First-principles data

We ran r2SCAN on the V_O + 2H defect close to the β-Ga2O3(-201)/amorphous SiO2 interface (1.0 Å into β-Ga2O3 from interface 1) (remark: one site in one model; the passivant doesn't stay bonded at the defect; its depth differs with its charge; the same calculation in HSE06 missed its lab check) and found that its (+2/0) charge transition level above the VBM of β-Ga2O3 is 2.71 eV.

When the V_O + 2H defect close to the β-Ga2O3(-201)/amorphous Al2O3 interface (depth in a-Al2O3 = 3.1 Å, relative to interface 1) is calculated with r2SCAN (remark: one site in one model; one charge is only metastable; the passivant doesn't stay bonded at the defect; its depth differs with its charge; the same calculation in HSE06 missed its lab check), the (+4/+3) charge transition level above the VBM of β-Ga2O3 is 3.87 eV.